Simulation summary

Cu2HgSiTeS3 in Cm, No. 8, H_i center by HSE → E(+1/−1) - E_VBM 0.85 eV, E_CBM - E(+1/−1) 0.35 eV
Ca2Ge in Pnma, interstitial H by HSE → E(+1/−1) - E_VBM 0.17 eV, E_CBM - E(+1/−1) 0.57 eV
MoN2 in P6_3/mmc, No. 194, v_N center by HSE → E(+1/0) - E_VBM 0.24 eV, E_CBM - E(+1/0) 1.34 eV, E(0/−1) - E_VBM 0.54 eV, E_CBM - E(0/−1) 1.04 eV, E(−1/−2) - E_VBM 1.32 eV, E_CBM - E(−1/−2) 0.26 eV
Ba2Cu2Cd2S5 in C2/m, No. 12, Cd_Ba center by DD-RSH-CAM → E(+1/0) - E_VBM 0.76 eV, E_CBM - E(+1/0) 2.01 eV, E(0/−1) - E_VBM 2.06 eV, E_CBM - E(0/−1) 0.71 eV, E(−1/−2) - E_VBM 2.23 eV, E_CBM - E(−1/−2) 0.54 eV
half-Heusler NbRuSb in F-43m, No. 216, v_Sb center by HSE (remark: further charges may be stable) → E(+1/0) - E_VBM 0.62 eV, E_CBM - E(+1/0) 0.40 eV, E(0/−1) - E_VBM 0.74 eV, E_CBM - E(0/−1) 0.28 eV
bismuthinite (Bi2S3) in Pnma, No. 62, Cl_S center, crystallographic site 4c, frac. coords. [0.21, 0.25, 0.31] by HSE (remark: further charges may be stable) → E(+1/−1) - E_VBM 1.94 eV, E_CBM - E(+1/−1) 0.04 eV
K2Ag4S3 in C2/m, S vacancy, site 4i at 0.03 0 0.78 by DD-RSH-CAM (remark: further charges may be stable) → E(+2/0) - E_VBM 0.61 eV, E_CBM - E(+2/0) 0.67 eV
BiMgVO5 in P2_1/c, No. 14, vanadium on the magnesium site by r2SCAN with HSE06 band edges (remark: further charges may be stable) → E(+3/+2) - E_VBM 1.30 eV, E_CBM - E(+3/+2) 3.09 eV, E(+2/+1) - E_VBM 2.03 eV, E_CBM - E(+2/+1) 2.37 eV, E(+1/0) - E_VBM 3.20 eV, E_CBM - E(+1/0) 1.19 eV
ordered AlSb0.5As0.5 in I-42d, No. 122, v_As center by DD-RSH-CAM (remark: further charges may be stable) → E(+1/−1) - E_VBM 0.83 eV, E_CBM - E(+1/−1) 1.07 eV
LaSb3O9 in Cmcm, La vacancy by r2SCAN with HSE06 band edges → E(−2/−3) - E_VBM 1.53 eV, E_CBM - E(−2/−3) 1.99 eV
wurtzite BP, O_P center by HSE → E(0/−1) - E_VBM 1.58 eV, E_CBM - E(0/−1) 0.13 eV
3C-AlN, N_i center by r2SCAN with HSE06 band edges (remark: further charges may be stable) → E(+3/+2) - E_VBM 0.09 eV, E_CBM - E(+3/+2) 4.47 eV
SrCuScSe3 in P2_1/m, No. 11, Zr_Sc center by HSE (remark: further charges may be stable) → E(+1/0) - E_VBM 1.07 eV, E_CBM - E(+1/0) 0.24 eV
V2O3(SeO4)2 in C2/c, No. 15, Va_V center by r2SCAN with HSE06 band edges → E(+3/+2) - E_VBM 1.16 eV, E_CBM - E(+3/+2) 2.57 eV
BaAgSb in P6_3/mmc, No. 194, Mn_Ag center by r2SCAN+rVV10 with HSE06 band edges → E(+1/0) - E_VBM 0.20 eV, E_CBM - E(+1/0) 0.30 eV
dolomite (CaMg(CO3)2), Ca_i center by r2SCAN with HSE06 band edges (remark: further charges may be stable) → E(+2/+1) - E_VBM 3.78 eV
Ca2Sb2S5 in P21/c, Te on Sb's site, site 4e at 0.38 0.66 0.95 by DD-RSH-CAM (remark: further charges may be stable) → E(+1/−1) - E_VBM 1.48 eV, E_CBM - E(+1/−1) 0.91 eV, E(−1/−3) - E_VBM 1.73 eV, E_CBM - E(−1/−3) 0.66 eV
Mg2B24C in P-4n2, C vacancy by r2SCAN with HSE06 band edges → E(0/−1) - E_VBM 1.18 eV, E(−1/−2) - E_VBM 2.16 eV, E_CBM - E(−1/−2) 1.23 eV
chalcopyrite ZnSnN2 in I-42d, No. 122, Sb_Sn center by r2SCAN with HSE06 band edges (remark: further charges may be stable) → E(+1/0) - E_VBM 1.17 eV
monoclinic ZrO2 in P2_1/c, No. 14, Ta_Zr center by r2SCAN with HSE06 band edges → E(+1/0) - E_VBM 4.33 eV
Cu10Te4S13 in Cm, Cu on Te's site, site 2a at 0.21 0 0.53 by HSE (remark: further charges may be stable) → E(−1/−2) - E_VBM 1.06 eV, E_CBM - E(−1/−2) 0.19 eV
3R-MoSeS in R3m, Se vacancy by HSE → E(0/−1) - E_VBM 0.67 eV, E_CBM - E(0/−1) 0.71 eV, E(−1/−2) - E_VBM 1.10 eV, E_CBM - E(−1/−2) 0.27 eV
Ca2AuSb in Fm-3m, No. 225, H_i center by HSE → E(+1/−1) - E_VBM 0.16 eV, E_CBM - E(+1/−1) 0.20 eV
rhombohedral LaAlO3 in R-3c, Mg on Al's site next to a vacancy of Al by PBE0 (remark: the host may rearrange around Mg_Al–v_Al(+2); the host may rearrange around Mg_Al–v_Al(0); a level of Mg_Al–v_Al may be missing) → E(+2/0) - E_VBM 0.71 eV